Calculated properties

1. aminated monoclinic HfO2(001), with 3.8 bridging NH2 and 3.8 bridging OH per nm², reaction HfCl4 → HfCl3* + Cl*, 1.06 nm² cell, gas at 10 Pa: transition-state theory on r²SCAN+rVV10 (remark: this method missed its lab check on sticking probabilities; a lower path may exist; the product can fall back, so it assumes a further step that takes 1 s; the slab has a lower form; with estimated vibrations) log10 of the net turnover frequency in s⁻¹ at 150 °C, neglecting competing reactions -7.4, log10 of the net turnover frequency in s⁻¹ at 250 °C, neglecting competing reactions -5.4, log10 of the net turnover frequency in s⁻¹ at 350 °C, neglecting competing reactions -4.6, log10 of the net turnover frequency in s⁻¹ at 450 °C, neglecting competing reactions -4.0
2. clean TiN(100), reaction [C6H5O3P]H* + MoCl5 → [C6H5O3P]MoCl4* + HCl at a full inhibitor layer of phenylphosphonic acid (bound by PhPO3H2 → PC6H6O3* + ½ H2; 4.5 per nm²), cell footprint 1.78 nm², gas pressure set to 10 Pa: transition-state theory on optB88-vdW//r²SCAN+rVV10 (remark: not checked against measurements; each molecule is taken to wait as the bound ion; from a constrained structure, not a true saddle; the adsorbed precursor is ionized, so this holds only at about one per cell; the final products' energy is unknown; with estimated vibrations) log10 of the net turnover frequency in s⁻¹ at 250 °C, neglecting competing reactions -23.0, log10 of the net turnover frequency in s⁻¹ at 400 °C, neglecting competing reactions -16.3, log10 of the net turnover frequency in s⁻¹ at 550 °C, neglecting competing reactions -13.7